Calculated properties

crystal & symmetry & system & functional & calculated band gap [eV] \\
\hline
Ag8 Ga1 & I4/mmm & using the Ag$_8$Pb cell parameters & r2SCAN+SOC & 0.00 \\